crystal, space group, functional, result
NaVTeO6, P-31c, r2SCAN shifted to the HSE06 gap, direct-transition absorption onset at α = 1 × 10⁴ cm⁻¹ 3.32 eV; theoretical blueshift of the absorption onset from the bandgap 0.34 eV; direct-transition absorption onset at α = 10 × 10⁴ cm⁻¹ 3.54 eV; 589 nm absorption coefficient due to k-conserving transitions 0.00 per μm; photovoltaic efficiency limit of a 0.5 μm film from direct optical transitions 2.1 %
ZrThGe2O8, I-4m2, r²SCAN, modulus of the zirconium nuclear quadrupole coupling e²Qq/h 2.04 MHz; highest Zr NQR frequency 0.613 MHz
Tb2O2Se, P-3m1, r²SCAN, mean Tb Bader volume 14.8 Å³; mean O Bader volume 14.2 Å³; mean Se Bader volume 29.6 Å³
Pd3Ag2Au6, C2/m, r²SCAN, Pd 4d contribution to N(EF) in states per eV per Pd atom 0.26; Ag 4d contribution to N(EF) in states per eV per Ag atom 0.041; Au 5d contribution to N(EF) in states per eV per Au atom 0.066
InIrZr, P-62m, r²SCAN, ρλ figure of merit along the worst transport axis 47.6 ×10⁻¹⁶ Ω m²; current spin polarization 15 %
Cd3O2S, Cc, r²SCAN, mean Bader effective charge QB of Cd 1.12 e; mean Bader effective charge QB of O -1.20 e; mean Bader effective charge QB of S -0.94 e
VHgCsBr6, C2, r2SCAN+U+rVV10, electron m* (∥ b) 8.9 m₀; electron effective mass m* along a direction tilted 13° from the reciprocal axis a* 15 m₀
Au2ZnSn, P21/m, r²SCAN, mean Bader effective charge QB of Au -0.64 e; mean Bader effective charge QB of Zn 0.53 e; mean Bader effective charge QB of Sn 0.74 e
SnPd7Se2, I4/mmm, r²SCAN, mean Pd Bader volume 17.2 Å³; mean Sn Bader volume 15.8 Å³; mean Se Bader volume 17.0 Å³
Ti5CuSb2, I4/mcm, r²SCAN, compression modulus 122 GPa
ZnIr2W, P4/mmm, r²SCAN, W-site Vzz 1.41 ×10²¹ V/m²; tungsten electric field gradient (EFG) asymmetry parameter 0.00; Zn-site Vzz -0.27 ×10²¹ V/m²; zinc electric field gradient (EFG) asymmetry parameter 0.00; modulus of the zinc nuclear quadrupole coupling e²Qq/h 0.796 MHz; highest Zn NQR frequency 0.239 MHz
Pb2TlNaCl6, R3, r2SCAN+rVV10 shifted to the HSE06 gap, direct-transition absorption onset at α = 1 × 10⁴ cm⁻¹ 4.32 eV; theoretical blueshift of the absorption onset from the bandgap 0.15 eV; direct-transition absorption onset at α = 10 × 10⁴ cm⁻¹ 4.48 eV; 589 nm absorption coefficient due to k-conserving transitions 0.00 per μm; photovoltaic efficiency limit of a 0.5 μm film from direct optical transitions 0.0 %
PdHg2TlF8, P-1, r²SCAN, net magnetization 0.0 μB/atom
CsMnGa2(PO4)3·2H2O, C2/c, HSE, magnitude of the largest Mn magnetic moment within atomic spheres 4.20 μB
NbPt12In3, P4/mmm, r²SCAN, minimum Nb–Pt interatomic distance 2.76 angstrom; shortest Pt–Pt distance 2.76 angstrom; minimum Pt–In interatomic distance 2.81 angstrom
InIrDy, P-62m, r²SCAN, R at λ = 450 nm 50 %; R at λ = 550 nm 45 %; R at λ = 633 nm 50 %; R at λ = 650 nm 53 %